compound & space group & case & theory & surface energy [J/m²] \\
\hline
HfZr & Pmma & (001) surface & r2SCAN+rVV10 & 2.06 \\
(010) Sn3CuOs2Nb3 surface & #44 & - & r²SCAN & 1.87 \\
(331) IrThCa surface & #216 & - & r2SCAN+rVV10 & 0.96 \\
(0001) AgBaSb surface & #194 & - & r²SCAN & 0.74 \\
(130) Sn2NiSr surface & #63 & spin-paired calculation & PBE & 0.74 \\
(10-10) Sn4Zr5 surface & #193 & - & r²SCAN & 1.42 \\
cuprous hydride (CuH) & #186 & (21-30) surface plane & r2SCAN+rVV10 & 0.75 \\
(10-10) hcp rhenium surface & - & - & PBE & 2.93 \\
(100) CsCl-type ZnRh surface & - & - & r²SCAN & 2.15 \\
Zr5Ga4 & P63/mcm & (10-12) surface & r²SCAN & 1.77 \\
(101) RuLaSi3 surface & #107 & - & r²SCAN & 1.54 \\
(001) NiBa2P surface & #38 & spin-paired calculation & r²SCAN & 0.33 \\